When Hf₃Si₃N₈ [#146] is calculated with MACE-MPA-0 (machine-learned potential), the lowest optical phonon at the zone centre (negative if imaginary) is 79.24 cm⁻¹.

We ran DFT (r2SCAN) on Ga₂InSb₃ [#156] and found that its lowest optical phonon at the zone centre (negative if imaginary) is 35.38 cm⁻¹.

When InPd [#221] (uniaxial [001] strain of -1.5%, laterally clamped) is calculated with PET-MAD-S 1.6 (machine-learned potential), the lowest optical phonon at the zone centre (negative if imaginary) is 137.6 cm⁻¹.

When yttrium orthoscandate (YScO₃) [#167] is calculated with DFT (PBE), the lowest optical phonon at the zone centre (negative if imaginary) is -172.6 cm⁻¹, the mean electronic relative permittivity is 4.753, the long-wavelength refractive index (mean over directions) is 2.180 and the birefringence (extraordinary less ordinary index) is -0.105.

When W₂SSe₃ [#156] ((0001) biaxial strain, ε = -0.75%) is calculated with PBE+D3(BJ), the lowest optical phonon at the zone centre (negative if imaginary) is 28.12 cm⁻¹, the mean electronic relative permittivity is 12.78 and the long-wavelength refractive index (mean over directions) is 3.575.

We ran DFT-LDA on GaLi [#227] (constrained to the LiAl lattice) and found that its lowest optical phonon at the zone centre (negative if imaginary) is 161.8 cm⁻¹.

We ran PET-OMAD-S (machine-learned potential) on Ge₄SSeTe₂ [#12] and found that its lowest optical phonon at the zone centre (negative if imaginary) is -87.77 cm⁻¹.

When HfBeSi [#194] is calculated with PET-MAD-S 1.6 (machine-learned potential), the lowest optical phonon at the zone centre (negative if imaginary) is 136.0 cm⁻¹.